First-principles data

With HSE, we obtain for tin ad-atom on a single freestanding sheet of 2H-phase MoS2 (remark: not checked against measurements) a formation energy when neutral (from α-Sn) of 2.39 eV.

Calculations on S_ad on free-standing ML 2H-WS2 at 4% tensile biaxial strain with r2SCAN+rVV10 (remark: not checked against measurements) yield a formation energy when neutral (from α-S) of 1.14 eV, a formation energy when neutral (W-rich) of 2.34 eV and a formation energy when neutral (S-rich) of 1.14 eV.